First-principles data

With BEEF-vdW, we obtain for the (10-10) surface of Zr6ZnSb2 [P-62m] (13.2 Å film) an electronic density of states near the Fermi level (within about 0.2 eV) of 1.028 states/eV per atom. Calculations on S substituting for P in BaYP2O8 [P-3m1] (1 in 6) with r2SCAN+SOC yield an electronic density of states near the Fermi level (within about 0.4 eV) of 0.664 states/eV per atom. Calculations on Ta₄Co₃Ir₃Al₆ [Fmm2] with SOGGA (remark: doubtful: it includes the strain energy of another functional's geometry) yield an enthalpy of mixing ΔH_mix from the P4̄m2 end members Ta₂Co₃Al₃ and Ta₂Ir₃Al₃ of 1.588 meV per atom. With GGA-PBEsol, we obtain for an atomically thin sheet of ZrSn₄S₁₀ a valence band maximum below the vacuum level of 6.57 eV. With GGA-PBEsol, we obtain for Ba₂SrMnO₆ [Fm3̄m] an electronic density of states near the Fermi level (within about 0.4 eV) of 0.668 states/eV per atom, a spin polarization near the Fermi level of 55.17 % and a maximum spin magnetic moment on a single atom of 1.135 Bohr magnetons. With AM05, we obtain for a (1 0 0)-oriented Na₂HgSnSe₄ surface [I4̄] (13.5 Å thick film) a valence band maximum below the vacuum level of 5.39 eV. With HSE, we obtain for Mg₂HfSnO₆ [R3] a lattice parameter a of 5.247 Å and a c lattice constant of 14.14 Å. With HSE, we obtain for a (1 0 1)-oriented TiAu₂ surface [I4/mmm] (6.3 Å thick film) a workfunction of 4.64 eV. Calculations on a substitutional Mn impurity at the Ni site in ScNi₄Ga [F4̄3m] (1 in every 16 substituted) with OFR2 (remark: doubtful: it includes the strain energy of another functional's geometry) yield a substitution energy of 0.36 eV. Calculations on a substitutional Sb impurity at the P site in enargite-type copper(I) tetrathiophosphate (1 in every 8 substituted) with DD-r2SCANH yield a computed maximum bandgap in the neighbourhood of the Fermi energy of 1.615 eV and a computed energy of the lowest unoccupied state relative to the highest occupied state of 1.615 eV. With r2SCAN+D3(BJ), we obtain for the (110) surface of Sc2Zr2Ag [I4/mmm] (4.5 Å film) (remark: doubtful) an electronic density of states near the Fermi level (within about 0.2 eV) of 1.247 states/eV per atom. With optPBE-vdW, we obtain for a neutral native C interstitial in Hf₄ZrCN₄ [I4mm] (simulation box of 50 atoms) an electronic density of states near the Fermi level (within about 0.4 eV) of 0.262 states/eV per atom. Calculations on Sr₂Ag₂Ga [C2/c] with GGA-PBEsol (remark: without LO-TO splitting) yield a highest Γ-point phonon frequency of 149 cm⁻¹. Calculations on a (1 0 0)-oriented BaI₄ surface [P1̄] (5.7 Å thick film) with r²SCAN yield a valence band maximum below the vacuum level of 6.56 eV. Calculations on a (101̄0)-oriented Hf₆GaP₂ surface [P6̄2m] (6.2 Å thick film) with HSE yield a workfunction of 3.83 eV. With HSE, we obtain for a (112̄0)-oriented KLuO₂ surface [P6₃/mmc] (5.0 Å thick film) a computed band-gap energy of 2.62 eV. With optB86b-vdW, we obtain for PdCu₅Ag₃ [Imm2] an electronic density of states near the Fermi level (within about 0.4 eV) of 0.284 states/eV per atom. Calculations on Ni substituting for In (3-fold site) in In3Se4 [R-3m] (1 in 12) with r2SCAN+rVV10 (remark: doubtful) yield a substitution energy of 1.09 eV. With vdW-DF-cx, we obtain for a (0 1 0)-oriented BaLaNO surface [Pca2₁] (8.6 Å thick film) (remark: doubtful: it includes the strain energy of another functional's geometry) a surface energy σ of 0.68 J/m^2. With r²SCAN, we obtain for a neutral missing Ge atom in Sr₂SnGe₂ [P4/mbm] (simulation box of 30 atoms) an electronic density of states near the Fermi level (within about 0.4 eV) of 0.403 states/eV per atom. Calculations on a (1 0 1)-oriented Ti₃MoCu₂ surface [P4/mmm] (11.8 Å thick film) with vdW-DF3-opt1 yield a workfunction of 4.28 eV. Calculations on a (112̄0)-oriented SrMgPdAg surface [R3m] (9.2 Å thick film) with r²SCAN yield a surface energy σ of 0.83 J/m^2. Calculations on a neutral Pb vacancy (site 2 of 2) in MgPb2SnTe4 [P2/m] (32-atom cell, from the pure elements) with r²SCAN (remark: doubtful) yield an E_f of 1.21 eV. With PET-OMat-S (machine-learned potential), we obtain for a neutral missing Rh atom (site 1 of 2) in VWRh₆ [P6̄m2] (24-atom supercell, referenced to the pure elements) an E_f of 2.43 eV.